formula; symmetry; theory; cell volume per atom [Å3/atom]
tetragonal AgAu; P4/mmm; EAM (force field); 16.8